Computed values

Calculations on LiCuFe3Se4 (P-43m) with r²SCAN yield an enthalpy of formation of -0.44 eV per atom.

With r²SCAN, we obtain for CuSiO (C2) an enthalpy of formation of -1.46 eV per atom.

Calculations on CrTe2 (Pa-3) with r²SCAN yield an enthalpy of formation of -0.32 eV per atom.

Calculations on KTmAgO₂ (P2/m) with r²SCAN yield an enthalpy of formation of -2.44 eV per atom.

With r²SCAN, we obtain for CuZr₂N₃ (Immm) an enthalpy of formation of -1.31 eV per atom.

Calculations on Ga2GeO5 (P-1) with r²SCAN yield an enthalpy of formation of -1.96 eV per atom.

With r2SCAN+rVV10, we obtain for Cu6InP3 (Pmm2) an enthalpy of formation of -0.07 eV per atom.

With r²SCAN, we obtain for TiMo6S8 (R-3) an enthalpy of formation of -0.85 eV per atom.

With r2SCAN+rVV10, we obtain for AgAuRu₂Se₅ (Pca2₁) an enthalpy of formation of -0.32 eV per atom.

Calculations on Ru₃S₅F₂ (Cmcm) with r2SCAN+rVV10 yield an enthalpy of formation of -0.76 eV per atom.

With r2SCAN+rVV10, we obtain for AuTaSbS₅ (P1̄) an enthalpy of formation of -0.53 eV per atom.

With r²SCAN, we obtain for FePd₂ (I4/mmm) an enthalpy of formation of -0.16 eV per atom.

With r2SCAN+rVV10, we obtain for Sc3Zr4S7 (P-6) an enthalpy of formation of -1.94 eV per atom.

With r²SCAN, we obtain for Sm₂CrNiSi₄ (Pmmn) an enthalpy of formation of -0.75 eV per atom.

With r2SCAN+rVV10, we obtain for BiCr₂I₃ (C2/m) an enthalpy of formation of -0.33 eV per atom.

Calculations on Ba₃Nb₂Mo₂O₁₂ (I4₁/amd) with r²SCAN yield an enthalpy of formation of -2.84 eV per atom.

Calculations on ErMnSi (P4/nmm) with r²SCAN yield an enthalpy of formation of -0.67 eV per atom.

Calculations on Hf₆AlP₂ (Pnma) with r2SCAN+rVV10 yield an enthalpy of formation of -0.77 eV per atom.

Calculations on TiIr₂O₆ (P2₁/c) with r²SCAN yield an enthalpy of formation of -1.73 eV per atom.

With r²SCAN, we obtain for MoMnCo₂ (P4₂/mmc) an enthalpy of formation of 0.12 eV per atom.

With r²SCAN, we obtain for CuSc₃O₆ (P2/c) an enthalpy of formation of -2.98 eV per atom.

With r²SCAN, we obtain for CoPd₅Ge₂Si (Amm2) an enthalpy of formation of -0.45 eV per atom.

Calculations on Be₃P₄ (C222₁) with r2SCAN+rVV10 yield an enthalpy of formation of -0.31 eV per atom.

With r2SCAN+U, we obtain for Li₆Mn₄TeF₁₂ (I4̄3m) an enthalpy of formation of -2.79 eV per atom.